Computed values

silanol-terminated SiO2(101) in the α-cristobalite structure, αOH = 4.9 OH/nm² (single silanols only), reaction O-Si(OEt)3* + H2O → O-Si(OH)(OEt)2* + EtOH (co-reactant's ligand exchange; following O-H* + Si(OEt)4 → O-Si(OEt)3* + EtOH; the grafted Si is bonded to one O of the surface), slab model with a 1.63 nm² lateral cell by transition-state theory on rev-vdW-DF2//r²SCAN+rVV10 (remark: r2SCAN+rVV10 missed its lab check on barriers; a higher saddle may lie on the way) → log10(k/s⁻¹) from the adsorbed state at 300 °C 1.4, log10(k/s⁻¹) from the adsorbed state at 400 °C 2.8